Computed values

SrTcO3 [P63/mmc] by r2SCAN → shear modulus G 54 GPa, Young's modulus of elasticity 142 GPa
cubic titanium vanadium oxide TiV₂O₇ [Pa3̄, No. 205] by r2SCAN+U → shear modulus G 38 GPa, Young's modulus of elasticity 96 GPa
trigonal copper magnesium telluride Cu₂MgTe₂ [P3̄m1, No. 164] by r2SCAN → shear modulus G 24 GPa, Young's modulus of elasticity 63 GPa
trigonal sodium lithium chloride Na₂LiCl₂ [P3̄m1, No. 164] by r2SCAN+rVV10 → shear modulus G 9 GPa, Young's modulus of elasticity 24 GPa
Mg4Cu4InSn3 [P-43m] by r2SCAN → shear modulus G 39 GPa, Young's modulus of elasticity 98 GPa
rhombohedral Be₅SeTe₄ [R3m, No. 160] by r2SCAN+rVV10 → shear modulus G 45 GPa, Young's modulus of elasticity 109 GPa
CsVO2 [I-42d] by r2SCAN+U → shear modulus G 19 GPa, Young's modulus of elasticity 52 GPa
orthorhombic Zr-Ta-Nb-Pb compound Zr₂TaNb₆Pb [Pmma, No. 51] by PBEsol → shear modulus G 31 GPa, Young's modulus of elasticity 87 GPa